Calculated properties

Cadmium at the indium position (site 2 of 2) in As5Ga3In2 [Cm] (site fraction 1/6) was studied in DFT (r2SCAN), where its a equals 7.134 Å, its unit-cell edge length b equals 4.124 Å, its length of lattice vector c equals 17.11 Å, its ⟨d⟩ from the doped site to its 4 NNs equals 2.590 Å and its ΔV_atom/V_atom equals -0.398 %.
Within DFT (PBEsol), copper at the cobalt position (site 1 of 2) in Al4Co2IrNi [Pmmm] (25% Cu doping) is found to have a near-Fermi-level density of states (DOS, window half-width ≈ 0.4 eV) of 0.452 states/eV per atom, a net spin magnetic moment per cell of 0.000 Bohr magnetons and a highest spin magnetic moment among all atomic sites of 0.000 Bohr magnetons.
Within PBE+D3(BJ), a two-dimensional structure of romarchite (tin(II) oxide) (1L) is found to have a formation enthalpy of -1.22 eV/atom.
lanthanum(III) hydride (LaH3) [Fm-3m] was studied in DFT (PBEsol), where its a equals 5.501 Å, its crystal density equals 5.664 g/cm³, its mean nearest-neighbour (NN) spacing equals 2.382 Å and its minimum atomic pair distance r_min equals 2.382 Å. Measurements on LaH3 (Fm-3m) find a = 5.604 Å (face-centred cubic) and a density of 5.36 g/cm³ (face-centred cubic).
Within DFT (PBE), MoTe4W [Pmmn] (remark: doubtful: it includes the strain energy of another functional's geometry) is found to have a formation enthalpy of -0.16 eV/atom.
O substituting for Br in Al2Se2ClBr [Pmm2] (under -1.2% of biaxial strain in the (001) plane (on the ordered crystal's own axes), 1 in 4) was studied in MACE-MPA-0+D3(BJ) (machine-learned potential), where its substitution energy E_sub equals -1.13 eV.
Within BLYP, a neutral zirconium-site vacancy (next to 3 C and 3 N) in CHfN2Zr2 [P3m1] (cell size N_atoms = 24) is found to have a near-Fermi-level density of states (DOS, window half-width ≈ 0.4 eV) of 0.181 states/eV per atom.
A neutral Bi vacancy (next to 2 Se and 4 Te) in a sheet of Bi2Sb2SeTe5 (20-atom cell) was studied in RPBE (remark: doubtful), where its work function equals 4.73 eV.
Within r2SCAN+rVV10, a two-dimensional structure of platinum disulphide (PtS2) [P-3m1] (1L) (remark: doubtful: it includes the strain energy of another functional's geometry) is found to have a cleaving energy of 0.28 J m⁻².
LiZnP [F-43m] was studied in WC, where its formation enthalpy equals -0.50 eV/atom.
NbV3O8 [C222] was studied in DFT (LDA), where its crystal density equals 4.712 g/cm³, its mean nearest-neighbour (NN) spacing equals 1.903 Å, its a equals 5.322 Å, its unit-cell edge length b equals 9.299 Å, its length of lattice vector c equals 5.323 Å and its mean separation ⟨d⟩ between niobium and its 6 closest neighbors equals 1.965 Å.
LaRu2P2 [I4/mmm] was studied in DFT (PBE), where its average volume per atom equals 17.8 Å3/atom.